Calculated properties

| Crystal | Space group | System | Method | Remark | Vacuum work function [eV] |
|---|---|---|---|---|---|
| ordered HfSe0.25S0.75Te | - | neutral tellurium vacancy (site 2 of 2) in a sheet, supercell of 36 atoms | r²SCAN | doubtful | 4.58 |
| PtBi2 | I4/mmm | (100) surface, 5.1 Å film | PBE | - | 3.77 |
| MnP-type PdSi | Pnma | (010) face, film thickness 3.5 Å | PBEsol | - | 4.66 |
| ordered Mg0.25Cd0.25Zn0.5O | Amm2 | (010) face, film thickness 12.0 Å | PBE | - | 5.45 |
| ZnSiTe3 | R3m | sheet, 1 layer | WC | doubtful | 4.69 |
| ordered Hf0.5Ti0.5Ge0.5Si1.5 | C2 | (100) face, film thickness 4.3 Å | LDA | - | 4.31 |
| RhCo | P-6m2 | (11-20) face, film thickness 6.6 Å | PBE | - | 4.41 |
| Ge7C | Cm | (010) surface, 9.5 Å film | PBEsol | - | 4.50 |
| TiGeSi | - | (001) thin film, thickness: approx. 9 Å, indexing: ordered cell | SCAN | - | 3.90 |
| HfNi2Si2 | I4/mmm | (100) face, film thickness 3.7 Å | PBEsol | - | 4.48 |
| TiNbN2 | I41/amd | (001) surface, 6.4 Å film | PBEsol | - | 2.94 |
| hexagonal Ti3Sn | - | (0001) face, film thickness 4.7 Å | PBEsol | - | 4.34 |